First-principles data

CuMgAs (space group P4/nmm, no. 129) / r²SCAN / formation energy per atom -0.43 eV/atom
WVO4 (space group Pbcn, no. 60) / HSE06 / formation energy per atom -2.29 eV/atom
Pt2MnTi (space group P4/mmm, no. 123) / r²SCAN / formation energy per atom -0.88 eV/atom
SnGeTe2 (space group R-3m, no. 166) / r2SCAN+rVV10 / formation energy per atom -0.14 eV/atom